titanium aluminum carbide Ti$_{2}$AlC (#194), iron atom occupying a titanium lattice site
functional: optB86b-vdW on r²SCAN geometries
remark: not checked against measurements
heat of solution of iron (references: bulk Fe and bulk Ti): 1.88 eV

the reaction Ni(CH3CH(CH2)CH3)(tmeda)Cl* → Ni(CH3C(CH2)CH3)(tmeda)Cl* + H* on Al-terminated Ni2Al3(10-11), tmeda: tetramethylethylenediamine
functional: rev-vdW-DF2
remark: this method missed its lab check; further bonds break past the saddle
E$_{a}$ from the adsorbed reactant: 0.82 eV

scission of the Si-N bond of Si(NH$_{2}$)F$_{2}$-NHSiH$_{3}$ (a Si3N4 model cluster) by H$_{2}$PO$_{4}$⁻ in aqueous solution, 3 additional explicit water molecules, 1 M etchant, associative mechanism
functional: ωB97M-V/SMD//B3LYP-D4
remark: this method missed its lab check; probably overstates the barrier, as another protonated group would leave first; ωB97M-V's Si-N barriers are far below those from measured etch rates
activation free energy at 25 °C (largest rise from the reactants or any earlier minimum): 33.3 kJ mol⁻¹
common logarithm of the transition-state theory (TST) rate per bond per second in 1 molar etchant at 25 °C: 7.0

Hf$_{0.5}$Zr$_{0.5}$O$_{2}$ (polar orthorhombic Pca2₁) doped with Ba on 3.12% of the cation sublattice and charge-balanced by vacancies on 1.56% of O sites, film orientation (111), -2% biaxial strain, single quasi-random Zr$_{16}$Hf$_{15}$BaO$_{63}$ supercell, lowest unconstrained path located for switching 32 formula units
functional: r²SCAN+rVV10
remark: not checked against measurements
polarisation switching barrier: 29.7 meV per formula unit

free-standing θ-Al$_{2}$O$_{3}$(001) slab (C2/m) with 6 cation layers, 2 O removed per face with 2 F added for each, per 34 Å² cell, 2×1 periodicity, orientation indexed to a = 11.8 Å, b = 2.9 Å, c = 5.6 Å
functional: PBEsol on r²SCAN+rVV10 geometries
remark: not checked against measurements
reaction energy relative to the bare film per O replaced by 2 F, consuming HF and releasing H$_{2}$O (negative if favorable): -2.728 eV

ferroelectric o-phase (Pca21) Hf$_{0.5}$Zr$_{0.5}$O$_{2}$ (001) layer between two grounded N-terminated TiN (111) contacts, single-domain ordered alloy with 8 cation layers, abrupt contacts to rock-salt TiN strained to the film's lattice, zero of polarization at cubic fluorite, polarized toward the top contact, where 1/2 H is added per outermost cation
functional: r²SCAN+rVV10
remark: not checked against measurements; an electrode reconstructed; an electrode reconstructed in the reference capacitor; includes any change in the interface's reconstruction
energy change from the stoichiometric interface, relative to H$_{2}$ at 0 K, uncorrected: -0.49 eV per H added

gaseous Ir(MeCp)(CO), name: carbonyl(methylcyclopentadienyl)iridium
functional: binary-encounter-Bethe (BEB) theory on G0W0 levels//ωB97X-D3(BJ)
remark: not checked against measurements; a ground state's spin is unsure
⟨σ$_{ion}$ v⟩ for Maxwellian electrons at kT_e = 2 eV: 1.6e-15 m³/s
⟨σ$_{ion}$ v⟩ for Maxwellian electrons at kT_e = 3 eV: 8.9e-15 m³/s
⟨σ$_{ion}$ v⟩ for Maxwellian electrons at kT_e = 5 eV: 4.4e-14 m³/s
⟨σ$_{ion}$ v⟩ for Maxwellian electrons at kT_e = 10 eV: 2e-13 m³/s

CuCl$_{2}$ bulk phase (C2/m), etch reaction CuCl2(s) + HNMe2(g) → CuCl(NMe2)(g) + HCl(g)
functional: r²SCAN+rVV10
overall reaction energy, normalized per atom removed: 2.01 eV

gaseous MnEt(CO)5, name: pentacarbonyl(ethyl)manganese
functional: binary-encounter-Bethe (BEB) theory on Hartree-Fock orbitals with an ωB97M-V threshold
remark: not checked against measurements; its ionization threshold is unsure
⟨σ$_{ion}$ v⟩ for Maxwellian electrons at kT_e = 2 eV: 5e-16 m³/s
⟨σ$_{ion}$ v⟩ for Maxwellian electrons at kT_e = 3 eV: 3.4e-15 m³/s
⟨σ$_{ion}$ v⟩ for Maxwellian electrons at kT_e = 5 eV: 2.1e-14 m³/s
⟨σ$_{ion}$ v⟩ for Maxwellian electrons at kT_e = 10 eV: 1.2e-13 m³/s

(0001) surface of β-Si$_{3}$N$_{4}$ with NH$_{2}$ and NH coverages of 6.0 and 6.0 nm⁻², C atom (in C6H18N3Zr; bonded to 2 H, N and C; one of 2 alike) of the adsorbed product of the step N-Zr(NEtMe)3* + NH3 → N-Zr(NH2)(NEtMe)2* + HNEtMe (earlier: Zr(NEtMe)4 binds at N-H and loses NEtMe as HNEtMe), at a coverage of 0.67/nm²
functional: HSE06 ΔSCF on r²SCAN+rVV10 geometries
remark: not checked against measurements; the product may have lower forms
ΔE$_{B}$ C 1s (ref. C bonded to 2 H, N and C in gaseous TEMAZ): -1.57 eV

the reaction Al(CH3CH(CH2)CH3)3I* + ZrI3* → Al(CH3CH(CH2)CH3)2I* + Zr(CH3CH(CH2)CH3)I3* on Al-terminated D023-ZrAl3(110)
functional: r²SCAN+rVV10//rev-vdW-DF2
remark: this method puts whole depositions too far uphill; an adsorbate has partly split
energy change of the surface reaction, each species adsorbed on its own: -0.66 eV

Cl/Ru(10$\bar{1}$0), Cl coverage 1.4 atoms/nm², lowest-energy site
functional: BEEF-vdW on rescaled rev-vdW-DF2 geometries
remark: the same calculation in rev-vdW-DF2 missed its lab check on pure metals
binding energy of Cl with respect to gaseous HCl less half a H$_{2}$ molecule, negative if exothermic: -1.53 eV

SiGe (F-43m) with Mn on 1.56% of the Si sites (3.7×10²⁰ cm⁻³), ordered alloy, periodic array of neutral dopants, at the undoped r2SCAN lattice, no spin-orbit coupling
functional: LAK on r²SCAN geometries
remark: not checked against measurements
Ω$_{cell}$ × rms electron–dopant matrix element M$_{kk}$′ for k and k′ 0.57 Å⁻¹ apart at 0.04 eV from the band edge: 32 eV Å³

amorphous In$_{2}$O$_{3}$, O atom (neighbours In at 2.08 Å (which has 5 O), In at 2.16 Å (6 O), In at 2.20 Å (4 O), In at 2.24 Å (5 O); 2.52 Å from the defect) at interstitial H (charge -1; as H on metal; nearest metals In at 1.9 Å, In at 2.0 Å, In at 2.9 Å, In at 3.3 Å and In at 3.4 Å)
functional: LAK ΔSCF on r²SCAN geometries
remark: not checked against measurements; a learned potential made the glass; the structure isn't a minimum in HSE06; usually not the lowest form at this charge; without the cell's charged background, about 0.2 eV higher per unit of positive charge
O 1s core-level shift (CLS) from the mean O binding energy in the pristine film: 0.14 eV

layered hexagonal (held flat) GaN with Mg on 16.7% of the cation sites and Zr on 16.7% of the cation sites, clamped to the wurtzite phase's (0001) plane at -2% biaxial strain, one quasi-random Ga32Mg8Zr8N48 cell
functional: r²SCAN+rVV10
average effective coordination number of Ga: 3.1
mean bond length around Ga: 1.836 Å
average effective coordination number of Mg: 3.4
mean bond length around Mg: 1.956 Å
average effective coordination number of Zr: 3.9
mean bond length around Zr: 2.023 Å

HI* dissociation to H* and I* on the Si-terminated CoSi$_{2}$(111) surface
functional: harmonic transition-state theory on r²SCAN+rVV10//rev-vdW-DF2
remark: the same calculation in rev-vdW-DF2 missed its lab check on barriers; probably too high; no saddle, as the path falls straight to the products
log10 of the forward rate constant in s⁻¹ at 200 °C: 13.0
log10 of the forward rate constant in s⁻¹ at 300 °C: 13.1
log10 of the forward rate constant in s⁻¹ at 400 °C: 13.1
log10 of the site-normalized backward rate constant in s⁻¹ at unit coverages, 300 °C: -1.5
base-10 logarithm of the reactive sticking coefficient at 300 °C: -0.1